Computed values

r2SCAN+rVV10 run on C15H20N4 [C2/m, no. 12] finished: nearest-neighbour C–H distance = 1.08 Å, nearest-neighbour N–N distance = 1.25 Å
r2SCAN+U run on Cu3NiO9P2 [P21/c, no. 14] finished: nearest-neighbour P–O distance = 1.51 Å, nearest-neighbour Cu–O distance = 1.89 Å, nearest-neighbour Ni–O distance = 2.01 Å
r2SCAN+U run on WYbF6 [P-1, no. 2] finished: nearest-neighbour W–F distance = 2.04 Å, nearest-neighbour Yb–F distance = 2.17 Å
r2SCAN run on Zn3CaCs4F12 [R-3m, no. 166] finished: nearest-neighbour Zn–F distance = 2.01 Å, nearest-neighbour Ca–F distance = 2.27 Å, nearest-neighbour Cs–F distance = 3.04 Å